* HfNi₂ZnAl₄ (space group I4/mmm): r2SCAN meta-GGA V/N 14.2 Å3/atom
* Ca9In4N (space group I4/m): r2SCAN meta-GGA shear modulus 12.7 GPa, modulus of elasticity 33.6 GPa, transverse contraction ratio 0.32, calculated density 3.33 g/cm3, bulk modulus 32.0 GPa, universal anisotropy index A^U 5.3
* Na4CdU3N8 (space group R-3m): r2SCAN meta-GGA electron DOS mass mde 3.8 m0, effective density of states in the conduction band at room temperature 1.9e+20 cm^-3, ΔE to next CB 0.20 eV, hole effective mass 1.4 m0, m*_DOS,h 3.9 m0, NV (300 K) 2e+20 cm^-3
* ZnInGaTe₂S₂ (space group P1): r²SCAN+rVV10 shifted to the HSE06 gap 589 nm refractive index along an indicatrix axis inclined at 7° to a 2.88, index of refraction at 44° to the b-axis for a wavelength of 589 nm 2.95, n at 589 nm along the indicatrix axis 26° from the crystallographic c axis 3.15
* AuScSnSeS₂ (space group Cmcm): r²SCAN shifted to the HSE06 gap refractive index at 589 nm for light polarized along a 4.62, refractive index for 589 nm light polarised parallel to the b-axis 5.21, c-axis refractive index at 589 nm 3.89
* LaNiHf₂N₄ (space group Cmcm): r2SCAN meta-GGA V/N 12.5 Å3/atom
* Pt₆GaGe (space group I4̄2m): r2SCAN meta-GGA calculated density 18 g/cm3
* ordered TaMnIrGa₀.₅Al₀.₅ (space group P4̄m2): r2SCAN meta-GGA shear modulus 134 GPa, modulus of elasticity 343 GPa, transverse contraction ratio 0.28, calculated density 14.1 g/cm3, bulk modulus 254 GPa, universal anisotropy index A^U 0.04
* Mn₂SiO₅ (space group Pnnm): r²SCAN+U silicon electric field gradient (Vzz) 2.79 ×10²¹ V/m², (Vxx − Vyy)/Vzz at the Si site 0.74
* NiP₄O₁₁ (nickel ultraphosphate) (space group P1̄): r²SCAN+U shifted to the HSE06 gap index of refraction at 31° to the b-axis for a wavelength of 589 nm 1.61, n at 589 nm along the indicatrix axis 29° from the crystallographic c axis 1.62, 589 nm refractive index along an indicatrix axis inclined at 62° to a 1.63
* Ca₃AgAu₄ (space group P4/mmm): r2SCAN meta-GGA ε2^inter(0.5 eV) 78, ε2^inter(0.75 eV) 42, ε2^inter(1 eV) 20, ε2^inter(1.25 eV) 12, ε2^inter(1.5 eV) 9.2, ε2^inter(2 eV) 14
* C₁₀H₁₂BrNO₃S (space group P2₁): r²SCAN+rVV10 hole effective mass mh* at 2° to the [101̄] axis 2.5 m0, hole effective mass along b 4.3 m0, hole effective mass mh* at 29° from the (100) normal 43 m0
* BaPdZrSe₃ (space group P2₁/m): r²SCAN+rVV10 Re(ε) at 633 nm 13, imaginary part of the dielectric constant at a wavelength of 633 nm 5.2
* RhPtIn2 (space group P4/mmm): r2SCAN meta-GGA Re(ε) at 633 nm 2.3, imaginary part of the dielectric constant at a wavelength of 633 nm 11
* Na₂Tl₂Se₃ (space group C2/m): r²SCAN+rVV10 average Bader charge of Na 0.85 e, average Bader charge of Tl 0.55 e, average Bader charge of Se -0.94 e
* LaPd5P2 (space group Immm): r2SCAN meta-GGA lightness (L*) 72, redness (a*) 4, b* value 0.00, CIELAB chroma C* 4